We ran r2SCAN+U on Hg2Ti3Ta2O13 (C2/c) (remark: the crystal is unstable) and found that its energy to give off O2 is 1.39 eV per molecule.

When TiNbN2 (P4/mmm) is calculated with DFT-r2SCAN, the elongation of the equilibrium shape is 1.1, the flatness of the equilibrium shape is 1, the share of the equilibrium shape on its main form of face is 69 %, the mean surface energy of the equilibrium shape is 1.35 J/m², the formation energy of a 5 nm particle is -1.394 eV per atom and the sphericity of the equilibrium shape is 0.81.

We ran DFT-HSE06 on LiLaMgAlN3 (C2/m) and found that its magnetic moment is 0.00 μB per atom.

When CuScS2(001) surface (C2/m) is calculated with DFT-r2SCAN, the surface energy is 0.43 J/m².